{"formula": "OH⁻ attack on a Si(OH)3-OSiH3 cluster representing SiO2 with Si–O bond rupture in aqueous medium", "case": "3 further explicit waters, etchant at 1 mol/L, associative path", "xc": "PBE0-D3(BJ)/SMD//B3LYP-D4", "remark": "this method missed its lab check", "ΔG‡ at 25 °C (maximum rise in G from the reactants or any prior minimum) [kJ/mol]": 64.0, "log10(k_Eyring/s⁻¹) per bond at 25 °C with 1 mol/L etchant": 1.6}
{"formula": "Si2H6* dissociation to SiH3SiH2* + H* on O/Mo(110) with 10.7 O atoms/nm²", "case": "1.12 nm² cell", "xc": "harmonic transition-state theory on rev-vdW-DF2", "remark": "this method missed its lab check on clean surfaces' barriers; the layer has a lower arrangement that the search missed; the barrier may be too low, as DFT didn't follow the whole path; any barrier to entering the layer is left out", "log₁₀ of the reaction probability per gas-surface collision at 300 °C, without blocking by the layer": 0.0}
{"formula": "reaction NH3* + O* → NH2* + OH* on Si-terminated CoSi2(111)", "xc": "rev-vdW-DF2", "N-H separation at the saddle point for the dissociating bond [Å]": 1.33, "H···O distance in the TS geometry (bond making) [Å]": 1.20, "abs(ν_imag) at the TS, rigid slab [cm-1]": 875, "net QTAIM charge on the adsorbate in the transition state [e]": -1.43}
{"formula": "H-covered Ge(111)", "case": "reaction H* + H* → H2(g) (recombinative desorption) at two neighbouring top atoms (Ge-H and Ge-H), 1.25 nm² cell", "xc": "r2SCAN+rVV10", "ZPE correction to the barrier [eV]": -0.07, "ΔE_ZPE of the reaction, with the products at infinite separation [eV]": -0.14}
{"formula": "the gas-phase oxidative addition Rh(C2H4)(acac) + SiH2Cl2 → RhH(SiHCl2)(C2H4)(acac)", "case": "acac: acetylacetonate", "xc": "ωB97X-D3(BJ)", "Hirshfeld charge of Rh in the first reactant [e]": 0.33, "length of the reacting Si–H bond in the second reactant [Å]": 1.47, "Mayer bond index for the Si-H bond that reacts in the second reactant": 0.94, "Hirshfeld atomic charge q(Si) in the second reactant [e]": 0.35}
{"formula": "gaseous RhMeCl2", "case": "name: dichloro(methyl)rhodium", "xc": "binary-encounter-Bethe (BEB) theory on Hartree-Fock orbitals with an ωB97M-V threshold", "remark": "not checked against measurements; Hartree-Fock's electronic state may differ from DFT's; a ground state's spin is unsure", "electron-impact ionisation rate coefficient for Maxwellian electrons at kT = 2 eV [m³/s]": 2.3e-16, "electron-impact ionisation rate coefficient for Maxwellian electrons at kT = 3 eV [m³/s]": 2.2e-15, "electron-impact ionisation rate coefficient for Maxwellian electrons at kT = 5 eV [m³/s]": 1.6e-14, "electron-impact ionisation rate coefficient for Maxwellian electrons at kT = 10 eV [m³/s]": 8.9e-14}
{"formula": "the gas-phase dissociation C3F3⁺ → CFCCF + F⁺", "case": "parent molecule: trifluoropropargyl radical", "xc": "ωB97M-V//ωB97X-D3(BJ)", "remark": "not checked against measurements; a ground state's spin is unsure", "dissociation energy at 0 K [eV]": 14.04}
{"formula": "bare WC(0001), ending in W", "case": "reaction Ru(EtCp)2 → C14H17Ru* + H* (by C-H scission; Ru(EtCp)2 = bis(ethylcyclopentadienyl)ruthenium), 0.88 nm² cell", "xc": "rev-vdW-DF2//r2SCAN+rVV10", "remark": "r2SCAN+rVV10 missed its lab check on barriers; crowded by its periodic images; the adsorbed molecule has a nearly broken bond", "barrier height measured from the adsorbed state [eV]": 0.55}
{"formula": "clean a-Al2O3", "case": "top Al atom (originally bonded to 3 O) carrying 3 acnac (the surface has 3 H on its O atoms; acnac = 4-iminopent-2-en-2-olate), 1.11 nm² cell", "xc": "r2SCAN+rVV10", "remark": "a state may be metastable; crowded by its periodic images; one patch of a glass that a learned potential made", "QTAIM charge of the Al atom [e]": 2.59, "net Bader charge of all ligands [e]": -2.60, "outward movement of the Al atom [Å]": 1.92, "shortest aluminum–surface bond length [Å]": 1.89, "number of remaining Al–surface bonds": 1}
{"formula": "Pca2₁ Hf0.5Zr0.5O2 with 6.25% Si on the cation sites", "case": "(001) film at -3% biaxial strain, one quasi-random Hf15Zr15Si2O64 cell, uniform polarization reversal through the tetragonal structure", "xc": "PBEsol", "remark": "not checked against measurements", "energy barrier to polarisation reversal, ΔEb [meV per formula unit]": 80.4, "reaction energy of polarization switching, E_final − E_initial, without dopant rearrangement [meV per formula unit]": 18.0, "c-axis spontaneous polarization, half the polarization change on switching [μC cm⁻²]": 57.6}
{"formula": "a-GaZnO (Ga:Zn = 2:1)", "case": "O atom (neighbours Ga at 1.85 Å (which has 5 O), Ga at 1.86 Å (5 O), Zn at 1.87 Å (4 O)), defect-free, quenched sample 2", "xc": "HSE06 ΔSCF on r2SCAN geometries", "remark": "not checked against measurements; a learned potential made the glass", "O 1s core-level shift (CLS) from the mean O binding energy in the pristine film [eV]": -0.36}
{"formula": "amorphous SiO2 with 4.1 OH per 100 Å² of surface", "case": "reaction [C4H12NSi]* + Mo(C6H6)2 → [C4H12NSi]Mo(C6H6)* + C6H6 at a full inhibitor layer of bis(dimethylamino)dimethylsilane (bound by SiMe2(NMe2)2 + H* → SiC4H12N* + C2H7N; 2.1 per nm²), 1.45 nm² cell, gas at 10 Pa", "xc": "transition-state theory on ωB97M-V//r2SCAN+rVV10", "remark": "not checked against measurements; a structure isn't fully relaxed; from a constrained structure, not a true saddle; one patch of a glass that a learned potential made; the slab has a lower form; with estimated vibrations", "log10 of the reactive sticking coefficient at 250 °C": -18.8}